Computed values

## substitutional chlorine impurity (Cl_O) in amorphous In-Ga-Zn-O of composition In:Ga:Zn = 3:1:1
HSE06 (relaxed in HSE06) results
remark: a learned potential made the glass; not checked against measurements; some of the neutral vacancies are shallow in r2SCAN, and may ionise in a larger cell
standard deviation over sites of the Fermi level, counted upwards from the conduction band minimum, at which the ion takes two electrons and parts into a neutral O vacancy and a distant ion (charge +1): 0.38 eV

## substitutional F on the O site in amorphous Ga-Zn-O (Ga:Zn = 1:5)
HSE06 results
remark: a learned potential made the glass; not checked against measurements
standard deviation over sites of the Fermi level, counted upwards from the conduction band minimum, at which the ion takes two electrons and parts into a neutral O vacancy and a distant ion (charge +1): 0.20 eV